Calculated properties

tetragonal Au2TaTe4 in I-42m by r2SCAN+rVV10 → magnetic moment 0.00 μB per atom
YMg2Pt in Cmcm by revTPSS → magnetic moment 0.00 μB per atom
NaCa2Se in P4/nmm by r2SCAN → magnetic moment 0.00 μB per atom
InGa3O6 in Cm by r2SCAN → density 6.12 g/cm³, energy above competing phases 23 meV/atom, cohesive energy 4.80 eV/atom
ScTi2VRu8Ge3As in P4/mmm, double counting: fixed, bands: r2scan, kelvin: 600 by r2SCAN+DMFT at 600 K with a fixed double counting → magnetic ions' share of the states at the poorer edge of the gap by DMFT, taken as 0 if there is no gap or a wide band sets it 0.00 %
orthorhombic Sc6MnNi in Amm2, spin polarisation off by r2SCAN → volume 20.3 Å³ per atom
rhombohedral LiBe2AlO4 in R3m by AFQMC on cohesion (with the RPA's size correction) → cohesive energy by AFQMC 5.93 eV per atom, share of the cohesive energy that comes from correlation 27 %
monoclinic AuSiNS in C2/c by r2SCAN → magnetic moment 0.00 μB per atom
CuFeIn2O5 in P-6m2 by r2SCAN+U → shear modulus 47 GPa, Young's modulus 129 GPa
rhombohedral NaBi2InSe4 in R-3m by r2SCAN+rVV10 → volume 27.4 Å³ per atom
CoSn-type iron monostannide(30-31) by r2SCAN → surface energy 1.11 J/m²
tetragonal MgAu2S2 in I4_1/amd by r2SCAN+rVV10 → calculated least direct gap 1.02 eV